{"compound": "amorphous InGaZnO4", "system": "Ga atom (bonded to 4 O; 3.31 Å from the defect) at interstitial H (charge +1; as a hydroxyl; nearest metals Zn at 2.3 Å, Zn at 2.3 Å, Zn at 2.6 Å, Zn at 2.6 Å and In at 2.8 Å)", "method": "r2SCAN", "remark": "not checked against measurements; a learned potential made the glass; without the cell's charged background, about 0.2 eV higher per unit of positive charge; with the core hole its sign may differ", "ΔEB(Ga 1s, initial state) with respect to the pristine-film Ga average [eV]": 0.03, "initial-state Ga 1s core-level shift (CLS) from the same atom's binding energy in the pristine structure [eV]": 0.16}